DFT results

DFT (LDA) predicts that neutral interstitial carbon in hexagonal MoSiC2 (P6_3mc, no. 186) (32-atom simulation cell, with respect to the elemental phases) (remark: doubtful: it includes the strain energy of another functional's geometry) has a ΔE_f of 1.86 eV. DFT-PBE gives neutral interstitial palladium in trigonal PdTeSe (P3m1, no. 156) (calculated in a cell of 27 atoms) a DOS near E_F (about ±0.4 eV) of 0.457 states/eV per atom. DFT-PBE gives the (110) surface of In2Si2O7 (C2/m) (10.5 Å film) an average nearest-neighbor distance of 1.736 angstrom, an extent of the slab's atomic coordinates along the surface normal of 9.617 angstrom and a shortest interatomic distance of 1.629 angstrom. DFT (LDA) predicts that monoclinic SnGeS3Se (C2/m, no. 12) has a mixing energy relative to Sn2S3Se and Ge2S3Se in the R-3m structure of 11.19 meV/atom, a ν_VRH of 0.251, a polycrystalline longitudinal elastic wave velocity v_l of 4.286 km/s, a polycrystalline transverse sound velocity of 2.473 km/s and a Debye characteristic temperature from elastic data of 294.7 K. HSE06@PBE gives CaSnO2 (P4mm) a calculated band gap of 2.43 eV. PBE+D3(BJ) predicts that a neutral Te vacancy in WSTe (P-3m1) (under -2.25% of biaxial strain in the (0001) plane (on the ordered crystal's own axes), 24-atom cell) has an average displacement of first-nearest-neighbor atoms away from the defect site of -0.096 angstrom and a largest displacement magnitude among host-lattice atoms of 0.126 angstrom. DFT-PBE gives a (0 1 0) slab of orthorhombic Ta2NbCN2 (Amm2, no. 38) (9.2 Å thick film) a surface energy of 3.13 J/m². MACE-MPA-0 (machine-learned potential) predicts that a neutral vacancy on the indium sublattice (next to 1 As and 3 Sb) in CuPt-ordered InAs0.5Sb0.5 (28-atom simulation cell, with respect to the elemental phases) has a ΔE_f of 1.31 eV. DFT-PBEsol gives a neutral Mn vacancy in AuMn (Pm-3m) (32-atom cell) an average displacement of first-nearest-neighbor atoms away from the defect site of -0.109 angstrom and a largest displacement magnitude among host-lattice atoms of 0.109 angstrom. r2SCAN+D3(BJ) gives neutral selenium on the tellurium site (site 2 of 5) in triclinic Bi3SbSeTe5 (P1, no. 1) (30-atom simulation cell, with respect to the elemental phases) (remark: doubtful: it includes the strain energy of another functional's geometry) a ΔE_f of -0.30 eV. PET-OMat-S (machine-learned potential) gives triclinic ScAlBr2Cl4 (P-1, no. 2) an average volume per atom of 25.1 A^3/atom. DFT-PBEsol gives a (0 1 0) slab of orthorhombic ScCoSi (Pnma, no. 62) (5.9 Å thick film) a DOS near E_F (about ±0.2 eV) of 0.684 states/eV per atom.